{"formula": "hydrogen interstitial defect in amorphous In-Hf-Zn oxide of metal composition In:Hf:Zn = 3:1:2", "case": "145-atom sample no. 6, Fermi level at the conduction band minimum, against ½H2", "xc": "DD-PBE0", "remark": "a learned potential made the glass; not checked against measurements", "site-minimum formation energy, charge +1 [eV]": -0.93, "minimum E_form over sites (q = -1, non-hydride structures omitted at q = -1) [eV]": 0.04}
{"formula": "gaseous MoCl4(thf)2⁺", "case": "doublet, cation of: tetrachlorobis(tetrahydrofuran)molybdenum", "xc": "ωB97X-D3(BJ)", "Hirshfeld charge on Mo [e]": 0.73, "per-atom Cl Hirshfeld charge [e]": -0.14, "Hirshfeld charge on each tetrahydrofuran ligand [e]": 0.40, "Hirshfeld Nα − Nβ for the Mo atom": 0.77, "spin population (Hirshfeld) of each chlorine atom": 0.04, "Hirshfeld spin population on each tetrahydrofuran ligand": 0.01}
{"formula": "AlN", "case": "K substituting for Al, net spin 1 μB at charge -1 and 0 μB at charge -2", "xc": "DD-r²SCAN", "remark": "such values missed their lab check", "Eem for electron capture at q = -1 (vertical, if radiative) [eV]": 2.94, "vertical electron photoionization energy of the defect in charge state -2 [eV]": 4.80, "vertical emission energy for radiative capture of a hole by the defect in charge state -2 [eV]": 1.85, "vertical valence-band-to-defect transition energy, initial charge -1 [eV]": 3.71}
{"formula": "gas-phase abstraction Cu(P(CH3)3)(acac) + OH → Cu(CH3C(O)CHC(CH2)O)(P(CH3)3) + H2O", "case": "acac: acetylacetonate", "xc": "ωB97M-V//ωB97X-D3(BJ)", "remark": "this method missed its lab check on activation energies", "ΔH‡(298 K) relative to separated reactants on the doublet surface [kJ/mol]": -8.3}
{"formula": "pristine MgO (100) facet", "case": "N atom (bonded to 2 C and Hf, and to Mg of the surface; one of 3 alike) of intact adsorbed Hf(NEtMe)4, coverage 0.71 per nm²", "xc": "r²SCAN ΔSCF on r²SCAN+rVV10 geometries", "remark": "its lab check passed, but had no case like this", "binding energy Eb of the nitrogen 1s level with respect to the vacuum level of the surface without adsorbates (calibrated to one measured line) [eV]": 402.30}
{"formula": "alpha-quartz SiO2", "sg": "P3221", "case": "Zr on Si's site next to a vacancy of O, in its lowest form at each charge", "xc": "DFT (r2SCAN)", "remark": "not checked against measurements", "lowest principal elastic dipole moment at charge 0 (positive sign: defect expands the lattice) [eV]": -1.8, "second-largest principal component of the elastic dipole tensor for charge state 0 (positive if the defect expands the lattice) [eV]": 4.9, "largest principal value of the elastic dipole tensor in charge state 0 (positive for lattice expansion) [eV]": 7.6}
{"formula": "hexagonal La2O3", "sg": "P-3m1", "case": "Al on La's site next to F on O's site, charge 0, spin 1/2, on the O site with 6 La at a mean 2.73 Å, about C1 symmetry, nucleus: La with 7 O at 2.33 to 2.87 Å, 3.7 Å from the atom with the most spin", "xc": "hybrid DFT (HSE06)", "remark": "the cell is far too small for this state; the isotropic part lacks core polarization", "A_iso(¹³⁹La) [MHz]": 36.2, "¹³⁹La dipolar hyperfine term A_dip (A∥ = A_iso + 2A_dip) [MHz]": 5.06}
{"formula": "pristine TiN (100) facet", "case": "F atom (bonded to Ti of the surface) of the adsorbed product of the step WF6 → WF5* + F*, coverage 0.86 per nm²", "xc": "r²SCAN+rVV10", "remark": "the program warned about the relaxation's electronic state; the product may have lower forms", "adsorbate–surface F–Ti bond length [angstrom]": 1.79, "perpendicular height above the outermost heavy atom of the adsorbate-free substrate [angstrom]": 2.0}
{"formula": "gas-phase oxidative addition IrCp(CO) + HBr → IrHCpBr(CO)", "xc": "ωB97X-D3(BJ)", "triplet-path activation entropy from the free reactants (298 K, 1 bar) [J/(mol K)]": -146.8, "ZPE term in the triplet-channel enthalpy barrier referenced to infinitely separated reactants [kJ/mol]": 1.5}
{"formula": "amorphous indium gallium zinc oxide with an atomic ratio of In:Ga:Zn = 3:2:1", "case": "In atom (neighbours O at 2.13, 2.15, 2.16, 2.17, 2.18 and 2.42 Å; nearest metal Ga at 2.86 Å; 5.12 Å from the defect) at an O vacancy with one H 3.4 Å away (charge 0; as H on metal; the missing O was bonded to 1 Ga and 3 Zn; the metals nearest to the vacant site are Zn at 1.7 Å, Ga at 1.8 Å, Zn at 2.0 Å, In at 3.2 Å and Ga at 3.5 Å)", "xc": "DFT (r2SCAN)", "remark": "not checked against measurements; a learned potential made the glass; this method's Ga and In couplings were 30 to 70% too small in two measured radicals; the isotropic part lacks core polarization; this form is never the stable one in HSE06", "a_iso(¹¹⁵In) [MHz]": 47.2, "smallest-magnitude eigenvalue of the In-115 hyperfine matrix [MHz]": 43.4, "intermediate-magnitude principal value of the ¹¹⁵In hyperfine tensor [MHz]": 43.8, "principal hyperfine parameter Aii of ¹¹⁵In (largest in magnitude) [MHz]": 54.3}
{"formula": "amorphous Ga-Zn oxide (Ga:Zn = 1:2)", "case": "Zn atom (bonded to 4 O; 3.63 Å from the defect) at an O vacancy holding two H (charge 0; as two H on metals; the missing O was bonded to 1 Ga and 3 Zn; nearest metals Ga at 1.7 Å, Zn at 2.2 Å, Zn at 2.4 Å, Zn at 2.5 Å and Zn at 3.3 Å)", "xc": "DFT (r2SCAN)", "remark": "not checked against measurements; a learned potential made the glass; includes a lasting rearrangement of the glass; with the core hole its sign may differ", "initial-state Zn 1s core-level shift (CLS) from the mean Zn binding energy in the defect-free film [eV]": -0.15, "initial-state Zn 1s core-level shift (CLS) from the same atom's binding energy in the pristine structure [eV]": -0.05}
{"formula": "baddeleyite-type HfO₂", "case": "complex formed by F substituting for O and Si substituting for Hf, charge 0, spin 1/2, on the O site with 3 Hf at a mean 2.08 Å, about C1 symmetry, nucleus: O with 3 Hf at 2.09 to 2.16 Å, 2.49 Å from the atom with the most spin", "xc": "DD-PBE0 on HSE06 geometries", "¹⁷O A_iso [MHz]": -32.3, "electron–nuclear dipolar coupling constant T for ¹⁷O (A∥ = A_iso + 2T) [MHz]": -4.73, "N↑ − N↓ in the atom's Voronoi cell [electrons]": 0.044}
{"formula": "hydrogen interstitial defect in amorphous In-Sn-Zn oxide of metal composition In:Sn:Zn = 1:1:1", "case": "150-atom sample no. 1, Fermi level at the conduction band minimum, against ½H2", "xc": "hybrid DFT (HSE06)", "remark": "a learned potential made the glass; not checked against measurements; includes a lasting rearrangement of the glass", "formation energy at the energetically preferred site for a hydroxyl beside a pair of trapped electrons, net charge -1 [eV]": 0.42}
{"formula": "orthorhombic TiSi", "sg": "No. 62", "case": "Pt substituting for Si, rich limits set by the pure elements or spontaneous vacancies, ignoring other compounds", "xc": "DFT (r2SCAN)", "remark": "not checked against measurements", "solution energy of Pt under Ti-rich conditions, relative to bulk Pt [eV]": -1.23, "solution energy of Pt under Si-rich conditions, relative to bulk Pt [eV]": 0.38}
{"formula": "initially bare anatase TiO2(001), after replacing 7.0 O per nm² by S", "case": "1.28 nm² cell", "xc": "r²SCAN+rVV10", "remark": "the starting surface has a lower form", "HOMO level of the slab's upper half relative to vacuum [eV]": -7.16, "LUMO level of the upper half of the slab relative to vacuum [eV]": -5.89}
{"formula": "CuAu-I ordered In₀.₅Ga₀.₅As", "sg": "No. 115", "case": "complex formed by C substituting for As and C substituting for As, In and Ga in alternate (001) planes (the real alloy is mostly random), charge +2, C1 symmetry, further mode above the host's phonon bands: the only one, largest on a Ga with 3 As as neighbours", "xc": "DFT (r2SCAN)", "vibrational frequency in the harmonic approximation [cm^-1]": 275}